First-principles data

Q: What does HSE06 give for antimony substituting for lead (Sb_Pb) in Pb2TiNbO6 (space group P4/mmm, no. 123) (substituted fraction x = 1/8)?
A: The electronic density of states near the Fermi level (within about 0.4 eV) is 0.285 states/eV per atom.

Q: What does r²SCAN+SOC give for WTi5C4Si2 (space group P3m1)?
A: The electronic density of states near the Fermi level (within about 0.4 eV) is 0.295 states/eV per atom.

Q: What does r2SCAN give for gallium substituting for platinum (Ga_Pt) in fluorite-type PtAl2 (substituted fraction x = 1/16)?
A: The electronic density of states near the Fermi level (within about 0.4 eV) is 0.353 states/eV per atom.

Task: estimate the HSE06 result for the neutral neon interstitial (Ne_i) in Pd2SnSe3 (space group P-3, no. 147) (36 atoms/cell).
Answer: electronic density of states near the Fermi level (within about 0.4 eV) 0.419 states/eV per atom

Q: What does HISS give for Mg2BiO4 (space group I41/amd, no. 141)?
A: The electronic density of states near the Fermi level (within about 0.4 eV) is 0.260 states/eV per atom.

Q: What does OFR2 give for a neutral W-on-Mn antisite (8-fold site) in Ti2WMn3 (space group P4/mmm) (24-atom cell)?
A: The electronic density of states near the Fermi level (within about 0.4 eV) is 0.661 states/eV per atom, the spin polarisation in the vicinity of the Fermi level is -20.99 %, the total spin moment m_s of the cell is 2.629 μ_B and the max. atomic spin moment m_s is 1.138 μ_B.

Task: estimate the HSE06 result for copper substituting for platinum (Cu_Pt) (site 1 of 4) in La3YPt8 (space group Cm, no. 8) (substituted fraction x = 1/24).
Answer: electronic density of states near the Fermi level (within about 0.4 eV) 0.355 states/eV per atom

Task: estimate the vdW-DF2 result for Sc6Sb2As3Te (space group C2/m, no. 12).
Answer: electronic density of states near the Fermi level (within about 0.4 eV) 0.331 states/eV per atom

Task: estimate the OFR2 result for Nb2Cr3C2 (space group C2/m).
Answer: electronic density of states near the Fermi level (within about 0.4 eV) 0.632 states/eV per atom

Q: What does PBEsol give for a neutral tin monovacancy (V_Sn) (14-fold site) in martensitic NbCo2Sn (32 atoms/cell)?
A: The electronic density of states near the Fermi level (within about 0.4 eV) is 0.815 states/eV per atom, the spin polarisation in the vicinity of the Fermi level is -11.52 %, the total spin moment m_s of the cell is 7.783 μ_B and the max. atomic spin moment m_s is 0.912 μ_B.

Q: What does rev-vdW-DF2 give for neutral indium on the copper site (In_Cu) in CuInTe2 (space group R3m, no. 160) (28 atoms/cell)?
A: The electronic density of states near the Fermi level (within about 0.4 eV) is 0.245 states/eV per atom.

Q: What does r2SCAN give for chlorine substituting for oxygen (Cl_O) in pyrite IrO2 (substituted fraction x = 1/16)?
A: The electronic density of states near the Fermi level (within about 0.4 eV) is 0.619 states/eV per atom.

Q: What does HSE06 give for hafnium substituting for uranium (Hf_U) in L21 UNi2In (substituted fraction x = 1/8) (remark: doubtful: the cells may differ in a second way, such as a distortion that only some of them made, so their differences needn't come from the stated change)?
A: The electronic density of states near the Fermi level (within about 0.4 eV) is 0.663 states/eV per atom.

Q: What does PBEsol give for Ag3Sn (space group I4/mmm, no. 139)?
A: The electronic density of states near the Fermi level (within about 0.4 eV) is 0.286 states/eV per atom.

Q: What does optPBE-vdW give for HfPd9Bi2 (space group P4/mmm, no. 123)?
A: The electronic density of states near the Fermi level (within about 0.4 eV) is 0.481 states/eV per atom.

Q: What does r2SCAN give for Cu3In (space group Immm, no. 71)?
A: The electronic density of states near the Fermi level (within about 0.4 eV) is 0.261 states/eV per atom.

Task: estimate the r²SCAN+SOC result for a neutral scandium monovacancy (V_Sc) (14-fold site) in Sc3Se (space group P1, no. 1) (32 atoms/cell).
Answer: electronic density of states near the Fermi level (within about 0.4 eV) 1.086 states/eV per atom

Task: estimate the r²SCAN+SOC result for Ti4MoC5 (space group R-3m, no. 166).
Answer: electronic density of states near the Fermi level (within about 0.4 eV) 0.247 states/eV per atom

Task: estimate the MS0 result for potassium substituting for strontium (K_Sr) in SrY2Al9 (space group R-3m, no. 166) (substituted fraction x = 1/4).
Answer: electronic density of states near the Fermi level (within about 0.4 eV) 0.398 states/eV per atom

Q: What does HSE06+D3(BJ) give for Te3As4 (space group C2/m, no. 12)?
A: The electronic density of states near the Fermi level (within about 0.4 eV) is 0.089 states/eV per atom.

Q: What does BEEF-vdW give for a neutral yttrium monovacancy (V_Y) (next to 1 Ag, 12 Ni and 3 Y) in Y3Ni8Ag (space group Cm, no. 8) (36 atoms/cell)?
A: The electronic density of states near the Fermi level (within about 0.4 eV) is 0.930 states/eV per atom.

Q: What does PBEsol give for tin substituting for germanium (Sn_Ge) in LaMnGe (space group P4/nmm, no. 129) (substituted fraction x = 1/8)?
A: The electronic density of states near the Fermi level (within about 0.4 eV) is 0.967 states/eV per atom, the spin polarisation in the vicinity of the Fermi level is -40.84 %, the total spin moment m_s of the cell is 14.12 μ_B and the max. atomic spin moment m_s is 2.090 μ_B.

Q: What does PBEsol give for NbV3As4Te4 (space group C2, no. 5)?
A: The electronic density of states near the Fermi level (within about 0.4 eV) is 0.777 states/eV per atom, the spin polarisation in the vicinity of the Fermi level is 33.26 %, the max. atomic spin moment m_s is 0.883 μ_B and the E_mix (ref. NbAsTe and VAsTe, both Immm) is 7.446 meV/atom.

Q: What does BEEF-vdW give for a neutral oxygen monovacancy (V_O) (next to 2 Ti) in Sr3Ti2AlO9 (space group P-3m1, no. 164) (45 atoms/cell)?
A: The electronic density of states near the Fermi level (within about 0.4 eV) is 0.285 states/eV per atom.